Calculated properties

Crystal	Space group	System	Theory	Remark	Result
yttrium(III) telluride	Fddd, No. 70	Zr(Y) (site 1 of 2), 1 in 16	HSE06	-	computed width of the largest electronic gap close to E_F 1.018 eV; computed HOMO-LUMO energy gap ΔE_HL 0.000 eV
PtZn₃	-	film, in (100) orientation,, about 8 Å thick, with Pd for the outermost Pt	r2SCAN	doubtful	work function Φ 4.51 eV
MgV2Cl6	C2/m	-	LDA	not the ground state	computed band gap 0.93 eV
Y2NiAs2	P63/mmc	(11-20) surface, 4.0 Å film	r2SCAN	-	IP 4.09 eV